Formula, Symmetry, Case, Theory, Remark, Surface formation energy [J m⁻²]
Fe2Al13 (001), P-1, -, r2SCAN meta-GGA, -, 1.17
AgZnGaTe3 (010), C2221, -, r2SCAN+rVV10, -, 0.46
NaCu3Sb2 (01-11), P-3m1, -, r2SCAN meta-GGA, -, 0.56
TbNi2Si2 (105), I4/mmm, NSP calculation, r2SCAN meta-GGA, -, 1.77
Cs10BiAsS8Cl4 (011), Imm2, -, r2SCAN meta-GGA, -, 0.19
Ag2MgSiSe3S (010), Cm, -, r2SCAN meta-GGA, -, 0.45
Ag8Ga7RhO16 (01-15), R-3m, -, r2SCAN meta-GGA, may be polar, 1.22
SrB4 (211), P4/mbm, -, r2SCAN+rVV10, -, 1.94